First-principles data

Compound  Space group  Functional  Result
PbSrK<sub>2</sub>Ge<sub>2</sub>O<sub>7</sub>  No. 143  SevenNet-0 (machine-learned potential)  ΔH<sub>f</sub> -1.85 eV/atom
Hg<sub>5</sub>Pb<sub>3</sub>S<sub>7</sub>Se  No. 156  LDA  cell volume per atom 27.7 Å^3/atom